{"formula": "Sc2BiSe", "sg": "R3m", "xc": "r²SCAN", "lattice parameter along the a axis [Å]": 3.967, "c-axis length [Å]": 20.96, "crystal density [g/cm³]": 6.588, "mean NN distance [Å]": 2.819, "minimum distance between any two atoms [Å]": 2.739}